[r2SCAN+rVV10//rev-vdW-DF2] reaction Ni(tmeda)Cl* → Ni(tmeda)* + Cl* on Al-terminated Ni2Al3(10-11), tmeda: tetramethylethylenediamine (remark: this method puts whole depositions too far uphill): reaction energy for separately adsorbed reactants and products = 0.20 eV
[r2SCAN on r2SCAN+rVV10 geometries] hydroxyl-covered monoclinic ZrO2(-111) with a bridging OH density of 4.5 × 10¹⁴ cm⁻², C atom (bonded to 4 C) of intact adsorbed dicobalt hexacarbonyl tert-butylacetylene, adsorbed at a surface density of 0.75 × 10¹⁴ per cm² (remark: at best metastable, as a reacted form is lower): ground-state q_Bader(C) = 0.14 e
[PBEsol on HSE06 geometries] ordered Hf0.5Zr0.5O2 (Pc), Sc_Hf–Y_Hf pair, polar orthorhombic phase, Hf and Zr in alternate (001) planes, charge -1, spin 1/2, about C1 symmetry, nucleus: O with 2 Zr at 2.05 to 2.17 Å and 1 Hf at 2.16 Å, 2.82 Å from the atom with the most spin (remark: this charge is never the stable one): a_iso(¹⁷O) = -3.15 MHz, anisotropic ¹⁷O hyperfine coupling constant b (A∥ = a + 2b) = -3.04 MHz, oxygen-17 quadrupole coupling constant (QCC) = 1.70 MHz, N↑ − N↓ in the atom's Voronoi cell = 0.018 electrons
[HSE06 on r2SCAN geometries] In-Ga-O in the amorphous phase (In:Ga at. ratio 1:5), O atom (bonded to 1 In and 2 Ga at 1.79 to 2.16 Å), quenched structure 4, no defects (remark: such values missed their lab check; a learned potential made the glass): C_Q (e²qQ/h) of ¹⁷O = 5.35 MHz
[r2SCAN on r2SCAN+rVV10 geometries] (2×2)-O_hcp/Ru(0001) at θ_O = 0.25, intact adsorbed SiBr4, adsorbed at a surface density of 0.99 × 10¹⁴ per cm² (remark: at best metastable, as a reacted form is lower): Φ (with adsorbate) = 5.02 eV
[HISS] substitutional N on an O site near the amorphous Al2O3/amorphous InGaZnO4 interface, 1.4 Å into the amorphous Al2O3 from interface 2, at a site bonded to 3 Al, Fermi level at the VBM of amorphous InGaZnO4, against N2 molecules and O2 molecules (remark: one site in one model; includes a wider rearrangement of the stack; not converged with the cell's size; not checked against measurements): defect formation energy E_f for q = +3 = 0.41 eV
[RPBE] Sn at the coincidence interface of Cu(111) with Mo(110), one solute atom per 1.11 nm², matched at 10:8 surface cells, rotated by 5.3°, Mo strained by 0.3% and -1.7% (remark: the same calculation in r2SCAN missed its lab check; an idealized interface, with no sites tried inside the Mo; the conductor would break within itself first): change in ideal work of separation per segregant atom, Rice-Wang thermodynamic model, segregant on the Mo fracture surface (negative if embrittling) = -1.03 eV
[ωB97M-V//ωB97X-D3(BJ)] the gas-phase silylation VOCl3 + SiH2Cl2 → VO(SiHCl2)Cl2 + HCl: Eckart κ(T) for the highest transition state at T = 100 °C = 1.1, Eckart κ(T) for the highest transition state at T = 200 °C = 1.1, Eckart κ(T) for the highest transition state at T = 300 °C = 1.1, Eckart κ(T) for the highest transition state at T = 400 °C = 1
[r2SCAN meta-GGA] amorphous Ga2O3, O atom (bonded to 3 Ga; 2.55 Å from the defect) (the higher in shift of 2 such) at an O vacancy holding one H (charge +1; as H on metal; the missing O was bonded to 3 Ga; nearest metals Ga at 1.9 Å, Ga at 2.1 Å, Ga at 2.1 Å, Ga at 3.0 Å and Ga at 3.2 Å) (remark: not checked against measurements; a learned potential made the glass; without the cell's charged background, about 0.2 eV higher per unit of positive charge; with the core hole its sign may differ): initial-state O 1s core-level binding energy shift relative to the O average in the defect-free film = -0.13 eV, O 1s binding energy shift in the initial-state approximation, relative to the same atom without the defect = 0.34 eV
[HSE06 hybrid DFT] rutile TiO2 (P42/mnm), W on Ti's site, net spin 1 μB at charge +1 and 2 μB at charge 0 (remark: depends on the cell's size; the host also self-traps holes; such energies were too low in their lab check): vertical PL energy, valence band hole captured by the defect at q = 0 = 2.19 eV
[binary-encounter-Bethe (BEB) theory on G0W0 levels//ωB97X-D3(BJ)] gaseous CFClBr, name: bromochlorofluoromethyl radical (remark: not checked against measurements): total electron-impact ionization cross section Q_ion(70 eV) = 9.97 Å², total electron-impact ionization cross section Q_ion(100 eV) = 9.77 Å², total electron-impact ionization cross section Q_ion(200 eV) = 7.83 Å², total electron-impact ionization cross section Q_ion(500 eV) = 4.64 Å², total electron-impact ionization cross section Q_ion(1000 eV) = 2.82 Å²
[PBEsol ΔSCF on r2SCAN+rVV10 geometries] bare Co(0001) surface, C atom (bonded to H and 2 C) of intact adsorbed PhSH, adsorbed at a surface density of 1.19 × 10¹⁴ per cm² (remark: its lab check passed, but had no case like this; at best metastable, as a reacted form is lower): EB(C 1s) (EF = 0, calibrated to one experimental line) = 284.75 eV
[PBEsol ΔSCF on r2SCAN+rVV10 geometries] hexagonal La2O3 with a bare (0001) surface, Si atom (in H2ISi; bonded to 2 H and I, and to O of the surface) of reacted SiH2I2 (split into H2ISi (on La and O) and I (on La)), adsorbed at a surface density of 0.83 × 10¹⁴ per cm² (remark: not checked against measurements; other products may be lower; a little less sure, as it converged slowly): Si 2p3/2 binding energy minus that of Si coordinated by 2 H and 2 I in gas-phase SiH2I2 = -1.74 eV
[r2SCAN meta-GGA] In-Ga-Zn oxide (amorphous, 5:1:6 metal atomic ratio), O atom (bonded to 3 In and 1 Zn; 2.89 Å from the defect) at interstitial H (charge -1; as H on metal; nearest metals In at 1.9 Å, In at 2.1 Å, Zn at 2.7 Å, Zn at 2.9 Å and In at 3.1 Å) (remark: not checked against measurements; a learned potential made the glass; usually not the lowest form at this charge; without the cell's charged background, about 0.2 eV higher per unit of positive charge; with the core hole its sign may differ): initial-state O 1s core-level binding energy shift relative to the O average in the defect-free film = 0.16 eV, O 1s binding energy shift in the initial-state approximation, relative to the same atom without the defect = 0.09 eV
[PBEsol on r2SCAN geometries] Ni atom dissolved interstitially in amorphous MgAl2O4, charge state +1, averaged over cells (remark: not checked against measurements; a learned potential made the glass): diffusion barrier for 10 Å of travel starting at the global-minimum site = 1.66 eV
[PBEsol on HSE06 geometries] wurtzite zinc monoxide (P6_3mc), Rh_Zn, +2 charge state, S = 1/2, symmetry close to Cs: total spin population on the O atoms = 0.38 electrons, total spin population on the Rh atoms = 0.56 electrons, total spin population on the Zn atoms = 0.05 electrons
[r2SCAN+rVV10] otherwise H-covered 4H-SiC(0001), reaction H(g) + SiH3* → SiH2* + H2(g) (abstraction by a radical) at a surface Si atom, adjacent Si-H group, surface supercell of 0.98 nm² (remark: this method missed its lab check on barriers; no saddle was found): activation energy relative to the initial point of the path = 0.00 eV, overall energy barrier including desorption (largest rise from any state to a later one) = 0.03 eV
[RPBE] a single Ga adatom on bare NiSi(010), in the setting Pnma, whose b is the shortest axis (remark: the same calculation in r2SCAN+rVV10 missed its lab check on metal adatoms; probably depends on the cell's size; the thin slab distorts; the surface is metastable, as it has a lower form): adsorption energy relative to the free atom (negative = bound) = -3.039 eV
[RPBE//r2SCAN+rVV10] initially bare GaAs(110), after adsorbing 13.3 F per nm², reaction F(g) → F(surface), 1.35 nm² cell (remark: r2SCAN+rVV10 missed its lab check on metals; a rebuilt layer, which a real surface needn't reach): mean energy change of the reaction on going from zero to this coverage = -4.01 eV
[TASK on r2SCAN geometries] BAs (F-43m) with a substitutional selenium concentration of 2.3×10²¹ cm⁻³ (6.25% of the arsenic sublattice), neutral dopants in a periodic supercell, undoped r2SCAN lattice parameters, without SOC (remark: the same calculation in HSE06 missed its lab check): calculated Δ(EC − EV) of the pristine host with the same density n of jellium-compensated electrons = -0.039 eV, optical mass of the pristine host at the same free-electron density with compensating jellium = 0.386 m_0, unscreened plasma frequency of the undoped host with the same number of electrons in a jellium background = 2.85 eV
[rev-vdW-DF2] Ir(111)-(2×2)-O (fcc hollow, 1/4 ML), band of the Ru-C stretch of CH bonded to two C and Ru (mixed with the skeletal bend at CH bonded to two C and Ru; one mode per cell) at the reacting site after the step RuCp2 → Ru(C5H5)* + C5H5*, in-plane cell area of 1.0 nm² (remark: the product may have lower forms): average bond length for the stretching mode = 2.213 Å
[DFT-LDA] 2L WSSe (SeWS–SWSe, AbA BcB stacking), biaxial strain ε = -2%, site order: bottom to top, uppercase = anion (remark: not checked against measurements): VB edge position relative to E_vac on the upper side = -4.852 eV, vacuum-aligned CBM (top-side vacuum reference) = -3.789 eV
[r2SCAN meta-GGA] V (Im-3m), cleavage on the (110) plane, cut between atomic planes 2.11 Å apart (remark: r2SCAN probably overstates the clean faces' magnetism): traction at a rigid opening displacement of 0.15 Å = 10.3 GPa, traction at a rigid opening displacement of 0.3 Å = 19.8 GPa, traction at a rigid opening displacement of 0.45 Å = 26.2 GPa, traction at a rigid opening displacement of 0.6 Å = 29.6 GPa, traction at a rigid opening displacement of 0.8 Å = 30.9 GPa, traction at a rigid opening displacement of 1.05 Å = 27.7 GPa
[r2SCAN + transition-state theory with a kT/h prefactor] trivalent Si center back-bonded to two Si atoms and one O atom near the Si(001)/HfSiO4 interface, 0.7 Å into the Si from interface 1, the upper (001) face of Si against HfSiO4, total charge +1, reaction: Si-H → bare Si + H in a nearby bond (remark: one path at one site in one model; the same calculation in HSE06 missed its lab check): log10(k_reverse [s⁻¹]) at 125 °C, incl. ZPE = 3.6, log10(k_reverse [s⁻¹]) at 400 °C, incl. ZPE = 7.6